La4SnAsS2 (P2/m); r2SCAN+rVV10; shortest La–S bond length: 3.00 Å; shortest La–As bond length: 3.07 Å; shortest La–Sn bond length: 3.13 Å